Computed values

compound & symmetry & case & theory & result \\
\hline
AgMg$_{2}$GaSe$_{4}$ & I-42m, tetragonal & - & r²SCAN+rVV10 & theoretical electronic band gap 1.99 eV \\
FeRh3Al4 & P4/mmm & (104) surface & DFT-r2SCAN & WF 4.83 eV \\
CaMg9Al3 & C2/m & - & DFT-r2SCAN & bulk modulus K 46 GPa \\
Sr$_{3}$Sc$_{2}$O$_{6}$ & I4/mmm, tetragonal & - & DFT-HSE06 & theoretical E$_{g}$^dir 4.04 eV \\